Computed values

According to DFT-r2SCAN, Eu2Au3Al4Si2 (Cmmm) has a states at the Fermi level per eV per atom of its element (Eu 5d) of 0.52, a states at the Fermi level per eV per atom of its element (Eu 4f) of 0.90, a states at the Fermi level per eV per atom of its element (Au 5d) of 0.073, a states at the Fermi level per eV per atom of its element (Al 3p) of 0.33 and a states at the Fermi level per eV per atom of its element (Si 3p) of 0.29.